the first transition state in the aqueous cleavage of the Si-H bond of SiH2(SiH3)-H (a cluster model of silicon) by NH2O⁻ (3 further explicit waters, etchant at 1 mol/L, associative path; at this point: Si-O forms) was studied in ωB97M-V/SMD//B3LYP-D4, where its Wiberg bond index of the Si–H bond to the leaving group equals 0.96, its intrinsic atomic orbital (IAO) charge on the Si center equals 0.39 e and its IAO partial charge of the leaving hydrogen atom equals -0.13 e.
Within B2GP-PLYP-D3(BJ)//ωB97X-D3(BJ), the gas-phase dissociative electron attachment e⁻ + Hf(NMe2)3(OSiH3) → Hf(NMe2)2(OSiH3) + NMe2⁻ (remark: not checked against measurements) is found to have a thermochemical threshold at 0 K of 3.73 eV.
the reaction SiBrCH3* → CH3* + SiBr* on Si/Ti-terminated C54-TiSi2(131) (axes a < b < c) was studied in rev-vdW-DF2 (remark: this method missed its lab check; the saddle has no imaginary mode on a rigid slab; the barrier may be too low, as DFT didn't follow the whole path), where its forward activation barrier from the adsorbed reactant equals 1.28 eV.
Within r²SCAN on r²SCAN+rVV10 geometries, an Al atom (bonded to 3 Cl, and to F of the surface) of intact adsorbed AlCl3 on amorphous HfO2 surface with F at an areal density of 6.7 atoms/nm² (surface coverage 0.84 nm⁻²) (remark: one small patch, and a learned potential made the glass; the surface is metastable, as it has a lower form) is found to have a Bader charge on Al in the ground state of 2.42 e, a QTAIM charge of Al in the presence of the core hole, including the hole's charge of 2.67 e and a ΔN_Bader of the adsorbate (core-hole state minus ground state, overestimates charge transfer) of 0.16.
Within r²SCAN+rVV10, the reaction O-H* + O-NbCl4* → (O)2NbCl3* + HCl (later ligand exchange; following O-H* + NbCl5 → O-NbCl4* + HCl; the grafted Nb is bonded to one O and one OH of the surface) on amorphous SiO2 with 4.1 OH/nm² (1.45 nm² slab cell) (remark: not checked against measurements; one patch of a glass that a learned potential made) is found to have an energy change of reaction, final state = separated products of 0.89 eV, a reaction energy to the separated products at the best site found of 0.72 eV, a surface reaction energy excluding product desorption of 0.45 eV and a product desorption energy of 0.44 eV.
Al(CH3)3* → Al(CH3)2* + CH3* over RhAl(110) terminated by Al and Rh, Cl precoverage 5.9 nm⁻² (simulation cell of 1.01 nm² in the surface plane) was studied in RPBE//rev-vdW-DF2 (remark: the layer rearranges into a higher form than its reference, and a lower one may exist), where its reverse barrier referenced to the products adsorbed separately equals 0.58 eV and its apparent activation energy relative to the gas-phase reactant equals 0.91 eV.
The etch step *TaCl2 + *Cl → TaCl3(g) (the Ta is an adatom, and takes Cl from the terrace) on Ta(110) with 4.9×10¹⁴ cm⁻² Cl adsorbed on the terrace (lateral cell area of 1.23 nm²) was studied in RPBE//r²SCAN+rVV10 (remark: not checked against measurements; the product is barely a minimum), where its reaction energy excluding product desorption equals 0.63 eV and its E_des of the gaseous product equals 2.50 eV.
Within PBEsol on HSE06 geometries, the C–F complex (C_{Al}–F_{O}) in α-Al2O3 (charge +1, spin 1/2, about C1 symmetry, nucleus: Al with 6 O at 1.76 to 2.17 Å, 3.14 Å from the atom with the most spin) (remark: the isotropic part lacks core polarization) is found to have an isotropic hyperfine parameter a for ²⁷Al of 18.6 MHz and an axial part b of the aluminum-27 hyperfine interaction (A∥ = A_iso + 2b) of 1.50 MHz.
Within r2SCAN meta-GGA, an O atom (bonded to 1 In and 2 Ga at 1.83 to 2.10 Å) in amorphous InGaZnO_x (In/Ga/Zn molar ratio 3/2/1) (defect-free, melt-quenched sample 4) (remark: such values missed their lab check; a learned potential made the glass) is found to have an electric quadrupole coupling constant C_Q of the O-17 nucleus of 4.81 MHz and an asymmetry ηQ of the quadrupole coupling tensor of 0.13.
The B vacancy in BN [No. 216] (net magnetization 2 μB (q = -1), 1 μB (q = -2)) was studied in HSE06 hybrid DFT (remark: such energies were too low in their lab check), where its vertical transition energy for radiative electron capture, initial charge state -1 equals 2.42 eV, its vertical photoionisation energy for electron release from charge state -2 equals 3.39 eV, its Eem for hole capture at q = -2 (vertical, if radiative) equals 2.40 eV and its vertical optical transition energy for hole ionization at q = -1 equals 3.37 eV.
The vacancy–H complex (V_{Sb}–H_{i}) in GaSb (charge state 0) was studied in r2SCAN meta-GGA, where its Sb Bader charge (mean of 2 atoms, 4.8 Å from defect centre) equals -0.33 e, its Bader atomic charge at a single Ga site (distance to defect centre: 5.3 Å) equals 0.29 e and its Bader atomic charge at a single Ga site (distance to defect centre: 5.7 Å) equals 0.30 e.
scission of surface-bound CF3C(O)2CC(CF3)O into surface-bound CC(CF3)O and CF3C(O)O on Ir(100) was studied in RPBE//rev-vdW-DF2 (remark: not checked against measurements), where its ΔE of reaction with adsorbates at infinite separation equals -1.30 eV.
The Te–Te complex (Te_{Si}–Te_{Si}) in Si (charge +1, spin 1/2, about C3v symmetry, nucleus: Si with 4 Si at 2.35 to 2.36 Å, 5.73 Å from the atom with the most spin, mean of 6 alike) was studied in r²SCAN on HSE06 geometries (remark: probably depends on the cell's size), where its net spin within the atom's Voronoi cell equals 0.006 electrons.
A Zn atom (bonded to 4 O; 2.54 Å from the defect) at an O vacancy holding two H (charge +2; as one H on metal and a hydroxyl; the missing O was bonded to 4 Zn; nearest metals Zn at 1.7 Å, Zn at 2.0 Å, Zn at 2.2 Å, Zn at 2.6 Å and In at 3.1 Å) in amorphous In-Zn-O with In:Zn = 1:5 was studied in r2SCAN meta-GGA (remark: such values missed their lab check; a learned potential made the glass; includes a lasting rearrangement of the glass; the sign means little, as η is near 1), where its ⁶⁷Zn C_Q equals -23.8 MHz and its asymmetry ηQ of the quadrupole coupling tensor equals 0.93.
the aqueous cleavage of the Ga-N bond of Ga(OH)2(H2O)-NHGa(OH)2(H2O) (a cluster model of GaN) by F⁻ (3 further explicit waters, etchant at 1 mol/L, a path on which the metal first binds the new group) was studied in PBE0-D3(BJ)/SMD//B3LYP-D4 (remark: this method missed its lab check; includes the metal's uptake of water; the metal may hold too few waters; forms with a further bridge, which can be much lower, were left out), where its free energy of the Ga–F bond-forming transition state TS1 relative to the isolated reactants at 25 °C equals 16.1 kJ/mol.
Within vdW-DF2, WCl5 adsorbed at the bare TiN(111) surface terminated by Ti atoms (coverage 1.08 per nm², reacted: split into W (on Ti) and 5 × Cl (on Ti), 5 W-Cl bonds opened) (remark: the same calculation in r2SCAN+rVV10 missed its lab check; other products may be lower) is found to have a reactive adsorption energy relative to the gas-phase molecule (negative = exothermic) of -10.70 eV.
The Si–Ti complex (Si_{N}–Ti_{Si}) in β-Si3N4 (charge 0, spin 1/2, on the N site with 3 Si at a mean 1.73 Å, about Cs symmetry, nucleus: N with 3 Si at 1.75 to 1.85 Å and 1 Ti at 2.35 Å, 2.35 Å from the atom with the most spin) was studied in HSE06 hybrid DFT, where its ¹⁴N Fermi contact hyperfine constant equals -2.97 MHz, its nitrogen-14 anisotropic hyperfine parameter (A∥ − a)/2 equals -0.31 MHz, its ¹⁴N NQCC equals -1.21 MHz, its asymmetry of the EFG tensor equals 0.64, its net spin within the atom's Voronoi cell equals 0.010 electrons and its s contribution to the site's PAW-sphere spin magnetisation equals -0.001 electrons.
Ag/Cu(111) (single adatom, 1.5% biaxial compression) was studied in transition-state theory on PBEsol with r²SCAN+rVV10's prefactor (remark: not checked against measurements; only a scale, as the barrier is under 3 kT), where its single-path hopping rate in the most favorable direction at 25 °C equals 2.7e+11 s⁻¹, its single-path hopping rate in the most favorable direction at 100 °C equals 3.6e+11 s⁻¹, its single-path hopping rate in the most favorable direction at 250 °C equals 5.1e+11 s⁻¹ and its single-path hopping rate in the most favorable direction at 400 °C equals 6.2e+11 s⁻¹.
Within r2SCAN meta-GGA, an O atom (neighbours Zn at 1.92 Å (which has 4 O), Zn at 1.97 Å (3 O), Zn at 1.99 Å (4 O), Zn at 2.01 Å (4 O); 3.24 Å from the defect) at an O vacancy holding one H (charge 0; as H on metal; the missing O was bonded to 1 Ga and 3 Zn; nearest metals Ga at 1.7 Å, Zn at 2.0 Å, Zn at 2.8 Å, Zn at 3.1 Å and Ga at 3.5 Å) in amorphous Ga-Zn-O with Ga:Zn = 1:2 (remark: not checked against measurements; a learned potential made the glass; the structure isn't a minimum in HSE06; it may ionize in a larger cell; this form is never the stable one in HSE06) is found to have an isotropic ¹⁷O hyperfine constant a_iso of -68.5 MHz, a smallest-magnitude principal component of the oxygen-17 hyperfine interaction of -63.5 MHz, a ¹⁷O hyperfine principal value (intermediate in magnitude) of -64.0 MHz and a ¹⁷O hyperfine principal value (largest in magnitude) of -78.1 MHz.
A Zn atom (bonded to 4 O; 3.09 Å from the defect) at two interstitial H from a split H2 (charge 0; as one H on metal and a hydroxyl; the metals nearest to either H are Zn at 1.7 Å, Zn at 1.8 Å, Zn at 2.2 Å, In at 2.6 Å and In at 2.8 Å) in amorphous InGaZnO_x (In/Ga/Zn molar ratio 2/1/3) was studied in LAK on r²SCAN geometries (remark: such values missed their lab check; a learned potential made the glass), where its ⁶⁷Zn C_Q equals -19.8 MHz.
A F-on-O substitution in Si2N2O [No. 36] (net magnetization 0 μB (q = +1), 1 μB (q = 0)) was studied in r2SCAN meta-GGA (remark: one charge is never the lowest (negative U); such values missed their lab check), where its Franck–Condon shift dFC in charge state +1, from the geometry of charge state 0 equals 2.54 eV.
An O atom (neighbours Ga at 1.89 Å (which has 4 O), Ga at 1.92 Å (4 O), Ga at 1.93 Å (5 O); 2.17 Å from the defect) at an O vacancy holding one H (charge +1; as H on metal; the missing O was bonded to 3 Ga; nearest metals Ga at 1.9 Å, Ga at 2.0 Å, Ga at 2.4 Å, Ga at 2.8 Å and Ga at 3.6 Å) in glassy Ga2O3 was studied in HSE06 ΔSCF on r²SCAN geometries (remark: not checked against measurements; a learned potential made the glass; without the cell's charged background, about 0.2 eV higher per unit of positive charge), where its ΔEB(O 1s) with respect to the pristine-film O average equals 0.35 eV.
Within HSE06-D3(BJ)//r²SCAN+rVV10 with a ωB97M-V cluster correction, the etch step (*C)SiF3 + HF(g) + H2O(g) → *CH + H2O(g) + SiF4(g) (HF breaking the last Si-C back bond, with H2O as the proton's relay; once the site has reacted with 2 HF) on 4H-SiC(0001) surface with each topmost Si atom terminated by one H atom (periodic slab with a lateral area of 0.98 nm²) (remark: not checked against measurements; may include the relief of strain in an etched pit; on the hexagonally stacked one of this polytype's two terraces) is found to have a net energy change from isolated reactants to isolated products of -3.00 eV, an energy of reaction from infinitely separated reactants to surface-bound products prior to desorption of -3.66 eV and a combined desorption energy of the two volatile products of 0.66 eV.
an N vacancy with added H near the interface of Al2O3 on GaN(0001) (0.9 Å into the GaN from interface 2, the N face, (000-1), of GaN against Al2O3) was studied in TASK (remark: one site in one model; a metastable level in HSE06; the passivant doesn't stay bonded at the defect; an unsure charge correction; the same calculation in HSE06 missed its lab check), where its trap energy ET − EV for the +4/+3 transition, with respect to the GaN valence band equals 0.38 eV, its trap energy ET − EV for the +3/+2 transition, with respect to the GaN valence band equals 0.16 eV and its trap energy ET − EV for the +2/+1 transition, with respect to the GaN valence band equals 2.50 eV.
Within ωB97M-V/SMD//B3LYP-D4 with 12 explicit outer waters, [Y(C5H7O2)(OH)(H2O)5]+ in aqueous media (square antiprismatic, singlet, ligand bound by 2 carbonyl O; ligand, in any protonation state: acetylacetonate) is found to have a total intrinsic atomic orbital (IAO) charge on the outer waters of 0.11 e.
Within transition-state theory on HSE06-D3(BJ)//r²SCAN+rVV10, the reaction CH3* + H* → CH4(g) (recombinative desorption) at facing atoms of two dimer rows (Ge-CH3 and Ge-H) on H-terminated Ge(001)-(2×1) except at the reaction site (2.56 nm² slab cell) (remark: r2SCAN+rVV10 missed its lab check on barriers) is found to have a log k (base 10, s⁻¹), 300 °C of -7.7, a log k (base 10, s⁻¹), 400 °C of -4.6 and a log k (base 10, s⁻¹), 500 °C of -2.3.
gaseous CuHF (name: fluorohydridocopper) was studied in G0W0@ωB97X-D3(BJ)//ωB97X-D3(BJ) (remark: not checked against measurements), where its electron binding energy of occupied level 7, numbered downward from the highest with degenerate levels taken together equals 15.2 eV, its electron binding energy of occupied level 8, numbered downward from the highest with degenerate levels taken together equals 15.3 eV, its electron binding energy of occupied level 9, numbered downward from the highest with degenerate levels taken together equals 15.8 eV, its electron binding energy of occupied level 10, numbered downward from the highest with degenerate levels taken together equals 16.9 eV and its electron binding energy of occupied level 11, numbered downward from the highest with degenerate levels taken together equals 34.5 eV.
HF* → F* + H* on tetragonal WSi2(112), Si termination, F precoverage 16.9 nm⁻² (simulation cell of 1.24 nm² in the surface plane) was studied in r²SCAN+rVV10//rev-vdW-DF2 (remark: the same calculation in rev-vdW-DF2 missed its lab check on clean surfaces' barriers; the surface itself rearranges; the layer has a lower arrangement that the search missed; may include a further rebuilding of the surface), where its forward activation barrier from the adsorbed reactant equals 0.69 eV.
An O atom (bonded to 4 In; 3.01 Å from the defect) at an O vacancy (charge 0; the missing O was bonded to 4 In; nearest metals In at 1.8 Å, In at 1.9 Å, In at 2.2 Å, In at 2.9 Å and In at 3.5 Å) in amorphous In2O3 was studied in r2SCAN meta-GGA (remark: not checked against measurements; a learned potential made the glass; it may ionize in a larger cell; with the core hole its sign may differ), where its initial-state O 1s binding energy relative to the average for oxygen in the defect-free film equals -0.26 eV and its ΔEB(O 1s, initial state) with respect to the same site in the defect-free cell equals -0.08 eV.
A Zn atom (bonded to 4 O; 3.68 Å from the defect) at an O vacancy (charge 0; the missing O was bonded to 2 In and 2 Zn; nearest metals In at 1.8 Å, Zn at 1.8 Å, Zn at 2.5 Å, In at 2.7 Å and Zn at 3.1 Å) in amorphous In-Zn-O with In:Zn = 1:2 was studied in HSE06 on r²SCAN geometries (remark: such values missed their lab check; a learned potential made the glass), where its ⁶⁷Zn C_Q equals 25.0 MHz.
gaseous VF (name: vanadium monofluoride) was studied in G0W0@ωB97X-D3(BJ)//ωB97X-D3(BJ) (remark: not checked against measurements), where its electron binding energy of occupied level 7, numbered downward from the highest with degenerate levels taken together equals 34.3 eV.
Si–C bond cleavage by H3PO4 in the low-k organosilicate cluster model Si(OSiH3)(OH)2-CH3 in aqueous solution (dissociative alternative pathway (not the lowest found), 3 added explicit waters, etchant concentration 1 M) was studied in LC-ωPBE-D3(BJ)/SMD//B3LYP-D4 (remark: this method missed its lab check; rough, as a constrained structure stands in for a saddle), where its ΔG‡(25 °C, largest rise from reactants or any earlier minimum) equals 182.1 kJ/mol.